formula	case	theory	remark	closest bonding distance of adsorbate C to surface Ta [Å]	closest bonding distance of adsorbate O to surface Ta [Å]	maximum change in C–O bond length upon adsorption [Å]	largest Δr(C–C) upon adsorption [Å]	maximum change in O–H bond length upon adsorption [Å]
trifluoroacetylacetone (enol) adsorbed on bare cubic TaN(100), distorted	coverage 0.65 per nm², intact	r2SCAN+rVV10	the thin slab distorts; the surface is metastable, as it has a lower form	2.33	2.09	0.192	0.140	-0.048